Compound  Symmetry  Case  Functional  Result
Nb2SrBa3O9(01-11)  P-3m1, #164  terminated by BaO over Ba, from the bulk band edges  DFT-HSE06  E_vac − E_CBM 0.0 eV
CrMgF6(10-11)  R-3, #148  terminated by a half layer of Mg over F, from the bulk band edges  DFT-HSE06  E_vac − E_CBM 7.6 eV
La4Se2Cl3  P-3m1, #164  -  r²SCAN+rVV10  calculated band gap energy Eg of the free-standing monolayer 0.00 eV
La2O2Te  I4/mmm, #139  Mg_La  r²SCAN with HSE06 band edges  (-1/0) level relative to the valence band maximum 0.02 eV; (-1/0) level's depth below the conduction band minimum 2.76 eV
half-Heusler SnPdHf(100)  F-43m, #216  terminated by HfSn over Pd, from the bulk band edges  DFT-r2SCAN  ionization energy 4.3 eV
CaZnC2O6(01-12)  R-3, #148  terminated by a half layer of O over C, O, a half layer of O and CaZn  DFT-r2SCAN  calculated band gap energy at the crystal face 4.54 eV
In2BaSe4  Fddd, #70  N_Se, 32h position, fractional coordinates 0.0, 0.09, 0.25  r²SCAN+rVV10 with HSE06 band edges  photoluminescence linewidth at 300 K for recombination of a conduction-band electron with the defect in charge state 0 0.46 eV
Pd2BaS4  P21/m, #11  H_i  DD-RSH-CAM  (-1/+1) level relative to the valence band maximum 1.50 eV; (-1/+1) level's depth below the conduction band minimum 0.55 eV